According to r2SCAN ΔSCF on r2SCAN+rVV10 geometries, a surface Rh atom (bonded to H and 9 Rh; 0.1 Å above the adsorbate-free surface's top heavy atom; one of 2 alike) beside the adsorbed product of the step C5H5* → C5H4* + H* (earlier: Cp is adsorbed alone) on bare (111)-oriented rhodium surface (surface coverage 1.01 nm⁻²) (remark: its lab check passed, but had no case like this; the product may have lower forms) has a Rh 3d5/2 core-level binding energy (CLBE, Fermi-level reference, aligned to one measured peak) of 306.79 eV, a Rh 3d5/2 relative binding energy (substrate line set to zero) of -0.43 eV, a ΔBE_initial(Rh 3d5/2) vs. substrate peak of -0.48 eV and a screening component of the substrate-referenced rhodium 3d5/2 binding-energy shift of 0.05 eV.